Calculated properties

At the PBEsol level, LaGaSbBi (C2221) shows a formation energy per atom of -0.67 eV per atom. According to PET-MAD-S 1.6 (machine-learned potential), La2Mo2C3 (C2/m, monoclinic) has a formation energy per atom of -0.29 eV per atom. At the HSE06 level, CaLa4Zn5 (P4/mmm, tetragonal) (remark: doubtful: it includes the strain energy of another functional's geometry) shows a formation energy per atom of -0.31 eV per atom. At the PBEsol level, Cr5Ir (P4/mmm, tetragonal) shows a formation energy per atom of 0.02 eV per atom. At the PET-OMAD-S (machine-learned potential) level, Ti2Pt6CuAg3 (Cm, monoclinic) shows a formation energy per atom of -0.46 eV per atom. At the PBEsol level, Sc4TiO4Se4 (C2/m, monoclinic) shows a formation energy per atom of -2.55 eV per atom. At the rVV10 level, an isolated sheet of ZrSeTe (P63mc, hexagonal) (1L) shows a formation energy per atom of -0.96 eV per atom. According to r2SCAN+D3(BJ), Cu2Ge3O8 (C2/m, monoclinic) (remark: not the ground state; doubtful: it includes the strain energy of another functional's geometry) has a formation energy per atom of -1.44 eV per atom.